DFT results

PBE0-D3(BJ)//ωB97X-D3(BJ) gives the fragmentation of an isolated ZnCl₂(NH₃) molecule into ZnCl₂⁻ and NH₃ upon electron attachment (remark: not checked against measurements) a thermochemical onset at 0 K of -0.28 eV.